Computed values

At the r²SCAN level, an O atom (neighbours Ga at 1.85 Å (which has 4 O), Zn at 1.99 Å (4 O), In at 2.17 Å (6 O), In at 2.43 Å (4 O); 3.06 Å from the defect) at an O vacancy holding two H (charge 0; as two H on metals; the missing O was bonded to 3 In and 1 Ga; nearest metals Ga at 1.8 Å, In at 2.3 Å, In at 2.4 Å, In at 2.5 Å and In at 3.6 Å) in amorphous phase of In-Ga-Zn-O with 10:1:1 cation stoichiometry (remark: such values missed their lab check; a learned potential made the glass; includes a lasting rearrangement of the glass; the sign means little, as η is near 1) shows a ¹⁷O quadrupole coupling constant (C_Q) of 1.80 MHz and an asymmetry ηQ of the quadrupole coupling tensor of 0.89. At the collision-limit rate theory on PW6B95-D3(BJ)//ωB97X-D3(BJ) level, the vapor-phase conversion of ScBr3 and BCl3 into ScBr2Cl and BBrCl2 by exchange of ligands (remark: not checked against measurements; no saddle was found, and the real rate may be far lower) shows a log10 rate constant (upper bound, cm3 molecule-1 s-1, 100 °C, high-P limit) of -10.4, a log10 rate constant (upper bound, cm3 molecule-1 s-1, 200 °C, high-P limit) of -10.1, a log10 rate constant (upper bound, cm3 molecule-1 s-1, 300 °C, high-P limit) of -9.9 and a log10 rate constant (upper bound, cm3 molecule-1 s-1, 400 °C, high-P limit) of -9.7. According to HSE, a Ge3≡Ge• dangling bond near the GeO2/Ge(001) interface (0.9 Å into the Ge from interface 1, total charge 0, reaction: Ge-H → bare Ge + H on a nearby anion) (remark: one path at one site in one model; not checked against measurements) has an activation energy of the forward reaction of 0.65 eV, a reverse activation energy of 0.23 eV and a total-energy change from initial to final state of 0.41 eV. At the GGA-PBEsol level, manganese-doped wurtzite ZnO (8.33% of cation sites) (stress-free, one quasi-random Zn44Mn4O48 cell, lowest unconstrained path found for polarization reversal in 48 formula units) (remark: not checked against measurements; a structure has almost no gap, so the k-mesh may be too coarse) shows a polarization reversal barrier of 57.7 meV per formula unit. According to r2SCAN molecular dynamics, one impact of a neutral 5 eV H atom on monolayer WSe2 (incident along the normal, on a line that passes 0.51 Å from Se at the top and 1.48 Å from W 1.7 Å below the top, slab at 0 K, depths below the host's highest atom, negative above it) (remark: one trajectory, not a mean) has an E_kin,slab(t = 0.3 fs) of 0.00 eV, an E_kin,slab(t = 2.3 fs) of 0.00 eV, an E_kin,slab(t = 4.3 fs) of 0.00 eV, an E_kin,slab(t = 6.4 fs) of 0.00 eV, an E_kin,slab(t = 7.8 fs) of 0.03 eV and an E_kin,slab(t = 9.3 fs) of 0.12 eV. According to transition-state theory with Eckart tunneling on r2SCAN-D4//ωB97X-D3(BJ), the silyl-transfer reaction NbBr5 + Si2Cl6 → Nb(SiCl3)Br4 + SiBrCl3 in the gas phase (remark: not checked against measurements) has a log10 k_HPL at 100 °C (k in cm³/molecule/s) of -42.1, a log10 k_HPL at 200 °C (k in cm³/molecule/s) of -36.6, a log10 k_HPL at 300 °C (k in cm³/molecule/s) of -33.1 and a log10 k_HPL at 400 °C (k in cm³/molecule/s) of -30.5. At the transition-state theory with Eckart tunneling on PW6B95-D3(BJ)//ωB97X-D3(BJ) level, the reaction of Ta(CH3)3Cl2 with HCOOH to form Ta(HCOO)(CH3)3Cl and HCl in the gas phase (remark: the same calculation in ωB97M-V missed its lab check on rates) shows a log10 k_HPL at 100 °C (k in cm³/molecule/s) of -16.3, a log10 k_HPL at 200 °C (k in cm³/molecule/s) of -16.0, a log10 k_HPL at 300 °C (k in cm³/molecule/s) of -15.8 and a log10 k_HPL at 400 °C (k in cm³/molecule/s) of -15.6. At the r2SCAN ΔSCF level, an In atom (with a share of the trapped electrons; neighbours O at 2.10, 2.19, 2.20 and 2.30 Å; nearest metal Zn at 2.87 Å; 1.86 Å from the defect) at an O vacancy (charge 0; the missing O was bonded to 1 In, 1 Ga and 2 Zn; nearest metals Zn at 1.8 Å, In at 1.9 Å, Zn at 1.9 Å, Ga at 2.5 Å and Zn at 3.4 Å) in amorphous In-Ga-Zn oxide (In:Ga:Zn = 1:1:2) (remark: not checked against measurements; a learned potential made the glass) shows a ΔBE(In 3d) relative to the In mean in the defect-free film of -0.05 eV.